compound  symmetry  system  theory  remark  result
4H-SiC  -  N$_\text{C}$-F$_\text{C}$ pair, 4H polytype, charge +1, spin 1/2, on the hexagonal site of C and the quasi-cubic site of C, about C1 symmetry, nucleus: C with 4 Si at 1.88 Å, 4.93 Å from the atom with the most spin  HSE  this charge is never the stable one  principal ¹³C hyperfine value (smallest in size) 29.0 MHz; principal ¹³C hyperfine value (middle in size) 29.3 MHz; principal ¹³C hyperfine value (largest in size) 37.7 MHz; core-polarization part of the isotropic ¹³C hyperfine coupling -2.37 MHz
a free-standing (011) film of 8 cation layers cut from monoclinic (P21/c) HfO2  -  1×2 cell, bare  r2SCAN+rVV10  not checked against measurements; the k-mesh can miss a band edge  ionisation energy (mean of both faces) 6.35 eV; electron affinity (mean of both faces) 1.85 eV; calculated band gap (counting any surface states) 4.50 eV
Σ17 (410) symmetric grain boundary with tilt axis [001] in fcc-Ag  -  -  GGA-PBEsol  not checked against measurements  work of separation 1.73 J/m²
0°-aligned MoSe$_{2}$/MoSe$_{2}$ bilayer with both layers on AbA sites  -  ε$_{biaxial}$ = +4%, registry given bottom first, anions in caps  r2SCAN+rVV10  not checked against measurements  energy relative to AbA BcB stacking 83.96 meV per unit cell; interlayer spacing between the facing atomic planes 3.868 Å
quartz (SiO$_{2}$)  #154  point defect Pt$_\text{Si}$  G₀W₀@r2SCAN + r2SCAN relaxation energies  spin-orbit coupling matters here, and is left out; less sure for a partly filled d or f shell; the host's gap may be too narrow; not converged with the cell's size; not checked against measurements  transition level above valence band (-1/-2) 6.57 eV
reaction Ru(C2H5)Cp(CO)2* → Ru(cyclo[CCHCHCHCH])(C2H5)(CO)2* + H* on Ru(0001) precovered with 10.1 O per nm²  -  A = 1.59 nm²  harmonic transition-state theory on optB88-vdW//rev-vdW-DF2  the same calculation in rev-vdW-DF2 missed its lab check on clean surfaces' barriers; any barrier to entering the layer is left out; may be too fast, as any rise to the separated fragments isn't counted  log10 of the reaction probability per collision from the gas (300 °C, if the layer doesn't block it) -3.6
H interstitial in amorphous In-Zn-O (In:Zn = 1:1)  -  q = -1, H–Zn = 1.66 Å, H–In = 1.88 Å, nearest O at 2.62 Å from H  r²SCAN  a learned potential made the glass; this method's wavenumbers just missed their lab check  highest harmonic wavenumber of H 1602 cm-1; Bader charge of H -0.43 e
InGaZnO$_{4}$ (amorphous, low density, 5.53 g/cm³)  -  Zn atom (bonded to 4 O; 3.53 Å from the defect) at interstitial H (charge -1; as H on metal; nearest metals In at 1.9 Å, In at 2.3 Å, Ga at 3.2 Å, In at 3.2 Å and In at 3.3 Å)  LAK on r2SCAN geometries  such values missed their lab check; a learned potential made the glass; usually not the lowest form at this charge  quadrupole coupling C_Q of ⁶⁷Zn 28.2 MHz